Simulation summary

At the DD-r2SCANH level, rhombohedral CoAl3O6 (space group R3, #146) shows a calculated band gap of 6.05 eV. At the HSE06 hybrid DFT level, cubic Ca3MgTe4 (space group Pm-3m, #221) shows a calculated band gap of 0.98 eV. At the HSE06 hybrid DFT level, trigonal CeHfTaO6 (space group P312, #149) shows a calculated band gap of 3.96 eV. According to r2SCAN+rVV10, orthorhombic KMgI3 (space group Pnma, #62) has a calculated band gap of 3.86 eV.